First-principles data

Calculations on a La2Cu2Ga(100) slab (Immm) (6.4 Å thick layer) with r2SCAN yield an average nearest-neighbor distance of 2.695 Å, a slab thickness between the outermost nuclei of 4.434 Å and a closest atom–atom distance of 2.377 Å.

Calculations on a Ti4AuZn(110) slab (P4/mmm) (6.4 Å thick layer) with r2SCAN yield an average nearest-neighbor distance of 2.695 Å, a slab thickness between the outermost nuclei of 4.610 Å and a closest atom–atom distance of 2.590 Å.

Calculations on a VMo2(001) slab (C2/m) (4.4 Å thick layer) with r2SCAN yield an average nearest-neighbor distance of 2.494 Å, a slab thickness between the outermost nuclei of 2.030 Å and a closest atom–atom distance of 2.494 Å.

Calculations on a Ba2RuO2Se2(010) slab (C2/m) (4.0 Å thick layer) with r2SCAN yield an average nearest-neighbor distance of 2.208 Å, a slab thickness between the outermost nuclei of 2.245 Å and a closest atom–atom distance of 1.895 Å.

Calculations on a CoMnS3(010) slab (P2_1/m) (9.8 Å thick layer) with PBEsol (remark: doubtful) yield an average nearest-neighbor distance of 2.156 Å, a slab thickness between the outermost nuclei of 8.985 Å and a closest atom–atom distance of 2.078 Å.

Calculations on a Ta2W2C3Si(010) slab (C2/m) (7.7 Å thick layer) with PBEsol yield an average nearest-neighbor distance of 2.090 Å, a slab thickness between the outermost nuclei of 7.760 Å and a closest atom–atom distance of 1.951 Å.

With r2SCAN, we obtain for a CaAg2Ga(10-10) slab (R-3m) (7.8 Å thick layer) an average nearest-neighbor distance of 2.805 Å, a slab thickness between the outermost nuclei of 6.344 Å and a closest atom–atom distance of 2.626 Å.

With HSE06, we obtain for a K2CdSnS4(001) slab (I-42m) (10.1 Å thick layer) an average nearest-neighbor distance of 2.613 Å, a slab thickness between the outermost nuclei of 9.478 Å and a closest atom–atom distance of 2.367 Å.